Simulation summary

Calculations on Co in P63/mmc (under a constant hydrostatic tension of 2 GPa, in tension along [0001], other stresses relaxed, stress and strain counted from the hydrostatic state) with DFT-PBEsol (remark: past the first instability in PBEsol) yield a shortest Co-Co distance (among the unstrained crystal's neighbours, at the highest stress) of 2.39 Å and a longest Co-Co distance (among the unstrained crystal's neighbours, at the highest stress) of 2.84 Å.